[DFT (r2SCAN)] Ga3AlN3As (P3m1): density of states within about 0.2 eV of the Fermi level = 0.097 states/eV per atom
[HISS+SOC] Ba2SrMg intermetallic (F-43m) (remark: doubtful): density of states within about 0.2 eV of the Fermi level = 0.793 states/eV per atom, mean Fermi velocity = 2.926 10⁵ m/s
[DFT (r2SCAN)] SrAg5Ga intermetallic (I-4m2): density of states within about 0.2 eV of the Fermi level = 0.347 states/eV per atom
[SG4] Zr2CdZn6 intermetallic (P6/mmm): density of states within about 0.2 eV of the Fermi level = 0.556 states/eV per atom
[DFT (LDA)] HfCuNiAl (F-43m): density of states within about 0.2 eV of the Fermi level = 0.418 states/eV per atom, mean Fermi velocity = 4.257 10⁵ m/s
[DFT (LDA)] TiMoSi2 (titanium molybdenum silicide) (Pmm2): density of states within about 0.2 eV of the Fermi level = 0.468 states/eV per atom, mean Fermi velocity = 5.184 10⁵ m/s
[DFT-PBEsol] LiAg4H5 (lithium silver hydride) (I4/m): density of states within about 0.2 eV of the Fermi level = 0.074 states/eV per atom, shear modulus (Hill average) = 19.14 GPa, Young's modulus (Hill average) = 52.49 GPa, elastic constant C11 = 78.81 GPa, elastic constant C12 = 52.96 GPa, elastic constant C13 = 67.85 GPa
[r2SCAN+rVV10] NbWSSe3 (P3m1), +0.8% equibiaxial strain in (0001): density of states within about 0.2 eV of the Fermi level = 0.510 states/eV per atom
[DFT-PBEsol] LaFe2Ge2 (lanthanum iron germanide) (I4/mmm), uniaxial [100] strain of +1.6%, laterally clamped: density of states within about 0.2 eV of the Fermi level = 0.805 states/eV per atom, energy relative to the unstrained cell = 2.622 meV/atom, uniaxial stress, positive in tension = 3.288 GPa
[PBEsol+SOC] Y3Sb2Te (P-3m1): density of states within about 0.2 eV of the Fermi level = 0.301 states/eV per atom
[DFT-PBEsol] SnCu intermetallic (Cmcm): density of states within about 0.2 eV of the Fermi level = 0.347 states/eV per atom, mean Fermi velocity = 10.48 10⁵ m/s, Drude plasma energy (mean over directions) = 8.337 eV, resistivity times mean free path, ρλ (mean over directions) = 8.808 10⁻¹⁶ Ω m², energy relative to the P63/mmc structure = 55.67 meV/atom
[BEEF-vdW] SrPtAl2 intermetallic (R3m): density of states within about 0.2 eV of the Fermi level = 0.512 states/eV per atom, mean Fermi velocity = 5.332 10⁵ m/s
[DFT (LDA)] Nb5Mo intermetallic (Cmmm), ε_[010] = -3.6%, uniaxial: density of states within about 0.2 eV of the Fermi level = 1.108 states/eV per atom, uniaxial stress, positive in tension = -2.747 GPa
[hybrid DFT (HSE06)] YIr4In intermetallic (F-43m): density of states within about 0.2 eV of the Fermi level = 0.725 states/eV per atom
[DFT (LDA)] AlB3P2As2 (P3m1), +2% biaxial strain in the (0001) plane, other dimensions held: density of states within about 0.2 eV of the Fermi level = 0.131 states/eV per atom, energy relative to the unstrained cell = 8.592 meV/atom, mean in-plane stress, positive in tension = 5.157 GPa
[hybrid DFT (HSE06)] TiNb2RuN2 (Imm2), on the lattice of TiMo2RuN2: density of states within about 0.2 eV of the Fermi level = 0.322 states/eV per atom